Calculated properties

crystal; system; functional; intramolecular Co–N bond length of the adsorbed species [Å]; intramolecular Co–Cl bond length of the adsorbed species [Å]
Co(tmeda)Cl adsorbed on Co/Si-terminated CoSi(100); tmeda: tetramethylethylenediamine; rev-vdW-DF2; 2.13; 2.24